{"compound": "monoclinic hafnium(IV) oxide", "system": "Sc_Hf–V_O center, O site, CN = 3 (Hf), d_avg = 2.08 Å, M = 1 μB (q = 0), 0 μB (q = -1), metastable at q = -1", "method": "HISS", "mass-weighted displacement ΔQ between the charge states (0/-1) [amu^½ Å]": 2.74, "largest displacement of an atom between the charge states (0/-1) [Å]": 0.16}
{"compound": "the reaction N2H4* → 2 NH2* on Mo(110) precovered with 5.3 Cl per nm²", "system": "1.12 nm² cell", "method": "harmonic transition-state theory on rev-vdW-DF2", "remark": "this method missed its lab check on clean surfaces' barriers; the layer rearranges into a higher form than its reference, and a lower one may exist; any barrier to entering the layer is left out", "log10 of the reaction probability per collision from the gas (300 °C, if the layer doesn't block it)": 0.0}